{"compound": "layered hexagonal Al0.67Sc0.33N doped with 16.7 cat% Y, held flat", "system": "clamped to the wurtzite phase's (0001) plane at 0% biaxial strain, one quasi-random Al24Sc16Y8N48 cell", "method": "DFT (PBEsol)", "remark": "not checked against measurements", "relative energy with respect to the wurtzite film [meV per formula unit]": 132.2}
{"compound": "GaN, layered hexagonal, buckling suppressed by constraint, cation-site dopants Ca (16.7%) and Si (16.7%)", "system": "clamped to the wurtzite phase's (0001) plane at -2% biaxial strain, one quasi-random Ga32Ca8Si8N48 cell", "method": "DFT (PBEsol)", "remark": "not checked against measurements", "relative energy with respect to the wurtzite film [meV per formula unit]": 503.3}